DFT results

- LiMnO2 (Fddd), Zn-for-Li substitution, on 1 of 8 sublattice sites: DFT (PBEsol) substitution energy 2.78 eV
- ordered Mg0.2Hg0.8Se0.4S0.4Te0.2 (C2): r2SCAN meta-GGA volumetric mass density 6.858 g/cm3, average nearest-neighbor distance ⟨d_NN⟩ 2.603 angstrom, lattice parameter a 6.149 angstrom, unit-cell edge length b 30.13 angstrom, lattice constant c 6.148 angstrom, lattice angle β of the conventional cell 90.06 deg
- LaCN2F, (110) slab, ~13 Å thick, indexed on the ordered crystal's axes, outermost F replaced by H: r2SCAN meta-GGA electron affinity (EA) 2.29 eV
- GaB2P3 (Imm2), (100) surface, 8.4 Å film: DFT (PBEsol) calculated energy gap 0.63 eV